Simulation summary

We ran r2SCAN on monoclinic BaMg2Ga2N4 (Cm, no. 8) (temp. 300 K) and found that its phonon frequency below which 50% of the heat is carried is 59 cm-1 and its phonon frequency below which 90% of the heat is carried is 228 cm-1.